Computed values

| crystal | space group | experiment | method | remark | formation energy [eV per atom] |
|---|---|---|---|---|---|
| H₂Al₂TeSeO₁₀ | C2, no. 5 | - | DFT-LDA | doubtful: it includes the strain energy of another functional's geometry | -1.76 |
| copper germanium telluride | Cmc2₁, no. 36 | Cu2GeTe3 (phase not stated): formation enthalpy = -92 kJ/mol (298 K, EMF) | AM05 | doubtful: it includes the strain energy of another functional's geometry | -0.01 |
| Sc3Ru2Pt | P4/mmm | - | r2SCAN+SOC | doubtful: it includes the strain energy of another functional's geometry | -0.90 |
| Ta₅Mo₄Pt | P4/mmm, no. 123 | - | optB88-vdW | doubtful: it includes the strain energy of another functional's geometry | -0.27 |